| Crystal | Symmetry | Functional | Result |
|---|---|---|---|
| Ba2YAg5Se6 | #12 | r2SCAN+rVV10 | average on-site force constant of Ag 57 N/m; average on-site force constant of Ba 64 N/m; average on-site force constant of Y 92 N/m; average on-site force constant of Se 92 N/m |
| KV(SO4)2 | #148 | r2SCAN+U | average on-site force constant of K 25 N/m; average on-site force constant of V 328 N/m; average on-site force constant of S 1211 N/m; average on-site force constant of O 367 N/m |
| Sr2Ti7O16 | R-3 | r2SCAN meta-GGA | average on-site force constant of Sr 162 N/m; average on-site force constant of Ti 302 N/m; average on-site force constant of O 211 N/m |
| KCd(CO3)F | P-6c2 | r2SCAN meta-GGA | average on-site force constant of K 37 N/m; average on-site force constant of Cd 156 N/m; average on-site force constant of C 894 N/m; average on-site force constant of O 389 N/m; average on-site force constant of F 67 N/m |
| A15 Mo3Al | #223 | r2SCAN meta-GGA | average on-site force constant of Mo 244 N/m; average on-site force constant of Al 176 N/m |
| double perovskite Sr2LaBiO6 | - | r2SCAN meta-GGA | average on-site force constant of Sr 101 N/m; average on-site force constant of La 208 N/m; average on-site force constant of Bi 460 N/m; average on-site force constant of O 135 N/m |
| ordered Sr0.5Ca0.5O | #166 | r2SCAN meta-GGA | average on-site force constant of Sr 141 N/m; average on-site force constant of Ca 127 N/m; average on-site force constant of O 104 N/m |
| Ag(C4H4N2)(NO2) | #15 | r2SCAN+rVV10 | average on-site force constant of Ag 74 N/m; average on-site force constant of C 820 N/m; average on-site force constant of O 332 N/m; average on-site force constant of N 609 N/m; average on-site force constant of H 233 N/m |
| TiSn3O8 | #71 | r2SCAN meta-GGA | average on-site force constant of Ti 282 N/m; average on-site force constant of Sn 418 N/m; average on-site force constant of O 230 N/m |
| lanthanum dicyanamide | #63 | r2SCAN meta-GGA | average on-site force constant of La 174 N/m; average on-site force constant of C 941 N/m; average on-site force constant of N 623 N/m |
| SrAl2Te4 | #97 | r2SCAN+rVV10 | average on-site force constant of Sr 40 N/m; average on-site force constant of Al 136 N/m; average on-site force constant of Te 99 N/m |
| Ag2NiMnO4 | #10 | r2SCAN+U | average on-site force constant of Ag 143 N/m; average on-site force constant of Ni 226 N/m; average on-site force constant of Mn 412 N/m; average on-site force constant of O 217 N/m |